{"formula": "gaseous Mo(OSi(CH3)(OSiH3)2)(OH)Cl4", "xc": "ωB97X-D3(BJ)", "μ [D]": 3.84}
{"formula": "the aqueous cleavage of the Ge-H bond of Ge(GeH3)(OH)2-H (a cluster model of germanium) by HF2⁻", "case": "3 further explicit waters, etchant at 1 mol/L, associative path", "xc": "r2SCAN-D4/SMD//B3LYP-D4", "remark": "this method missed its lab check", "G(reactant complex) − G(separated reactants) at 25 °C [kJ/mol]": 13.6, "relative Gibbs energy of TS1 (Ge-F formation, 25 °C, separated reactants taken as zero) [kJ/mol]": 43.7, "relative Gibbs energy of the intermediate adduct (25 °C, separated reactants taken as zero) [kJ/mol]": 37.7, "ΔG(TS2, Ge–H cleavage + H transfer) vs. separated reactants at 25 °C [kJ/mol]": 91.7, "ΔG of the product complex vs. separated reactants (25 °C) [kJ/mol]": -15.4}
{"formula": "3C-SiC", "sg": "F-43m", "case": "Be on C's site", "xc": "DFT-HSE06", "remark": "a charge may not be stable", "transition level ε(4+/3+) measured from the VBM [eV]": 0.80, "transition level ε(4+/3+) measured down from the CBM [eV]": 1.43, "transition level ε(3+/2+) measured from the VBM [eV]": 0.86, "transition level ε(3+/2+) measured down from the CBM [eV]": 1.37, "transition level ε(2+/+) measured from the VBM [eV]": 1.22, "transition level ε(2+/+) measured down from the CBM [eV]": 1.01}
{"formula": "the reaction Al(CH3CH(CH2)CH3)3* + CuI* → Al(CH3CH(CH2)CH3)3I* + Cu* on Al-terminated θ-CuAl2(001)", "xc": "harmonic transition-state theory on RPBE//rev-vdW-DF2", "remark": "the surface itself rearranges; only an estimate, as no saddle converged; further bonds break past the saddle", "log10 of the reverse rate coefficient in s⁻¹ per surface site at 300 °C, for unit coverages of the reacting species": -0.9}
{"formula": "polar Pca2₁ phase of ZrO2 with 6.25 cat.% Lu and 6.25 cat.% Ta", "case": "relaxed lattice parameters and positions (zero stress), one Zr28Lu2Ta2O64 SQS, no configurational averaging", "xc": "DFT-r2SCAN", "one third of the trace of the static dielectric tensor at fixed strain": 25.9, "clamped static relative permittivity along a (long axis)": 22.0, "clamped static relative permittivity along b": 28.3, "ε_33^S (static, polar axis c)": 27.5}
{"formula": "bare Pd(111)", "case": "C atom (in C3H9Si; bonded to 3 H and Si; one of 3 alike) of the adsorbed product of the step SiMe3(NMe2) → SiMe3* + NMe2*, coverage 0.95 per nm²", "xc": "r2SCAN on r2SCAN+rVV10 geometries", "remark": "the product may have lower forms", "initial-state Bader charge of C (no core hole) [e]": -0.74, "QTAIM charge of C in the presence of the core hole, including the hole's charge [e]": -1.40, "change in adsorbate Bader electron population from the ground state to the core-hole state (overestimates electron transfer)": 0.56}
{"formula": "CH3C(CH3)O* -> CH3CCH3* + O* on γ-TiAl(110) with Al termination", "xc": "harmonic transition-state theory on r2SCAN+rVV10//rev-vdW-DF2", "remark": "the same calculation in rev-vdW-DF2 missed its lab check on barriers; a lower minimum than the products' lies just after the saddle; the slab's lower magnetic state isn't used", "log10 of the reverse rate coefficient in s⁻¹ per surface site at 300 °C, for unit coverages of the reacting species": 3.8}
{"formula": "baddeleyite-type HfO2", "case": "tellurium at the oxygen position (Te_O), O site, CN = 4 (Hf), d_avg = 2.20 Å, M = 1 μB (q = +5), 0 μB (q = +4), metastable at q = +4", "xc": "DFT-r2SCAN", "remark": "it has rearranged away from the named sites; one charge is never the lowest (negative U); an unsure charge correction; the host also self-traps holes; such energies were too low in their lab check", "vertical optical transition energy for hole ionization at q = +5 [eV]": 1.39}